Crystal & Space group & Theory & Lowest zone-center optical phonon frequency (negative if imaginary) [1/cm] \\
\hline
GaAl$_5$N$_3$As$_3$ & P3m1, No. 156 & PET-OMat-S (machine-learned potential) & 50.04 \\